DFT results

Crystal, Case, Theory, Remark, Result
In vacancy near the Al2O3/InP(001) interface with In termination, "d = 0.2 Å from interface 1 on the InP side, upper InP (001) face with cation termination contacting Al2O3, 3×O + 2×P coordination", DFT-HSE06, one site in one model; one charge is only metastable; the defect moves or rebonds away from this site; includes a wider rearrangement of the stack; this method missed its lab check, transition level above valence band of InP (+3/+2) 1.67 eV; transition level below conduction band of InP (+3/+2) -0.34 eV; transition level above valence band of amorphous Al2O3 (+3/+2) 3.38 eV; transition level below conduction band of amorphous Al2O3 (+3/+2) 2.06 eV; transition level above valence band of InP (+1/0) 3.26 eV; transition level below conduction band of InP (+1/0) -1.94 eV
interstitial hydrogen near the interface of a HfO2 layer on In-terminated InP(001), "4.5 Å into the InP from interface 2, the lower cation-terminated (001) face of InP against HfO2, bonded to 1 H at charge +1, bonded to 1 In at charge -1", DFT-r2SCAN, one site in one model; one charge is only metastable; the defect moves or rebonds away from this site; its depth differs with its charge; the same calculation in HSE06 missed its lab check, transition level above valence band of InP (+1/0) 2.87 eV; transition level above valence band of InP (+1/-1) 1.76 eV